Calculated properties

formula & space group & system & theory & calculated energy gap [eV] \\
\hline
In$_{7}$NP$_{6}$ & Imm2 & - & PBEsol & 0.00 \\
RuNiGe2 & P4/mmm & +3% biaxial strain in the (001) plane & PBEsol & 0.00 \\
ordered Hf$_{0.25}$Zr$_{0.25}$Ti$_{0.5}$Si & Pm & - & LDA & 0.00 \\
AlInMgO$_{4}$ & Imma & -2% uniaxial deformation along [001] & HSE06@PBE & 4.26 \\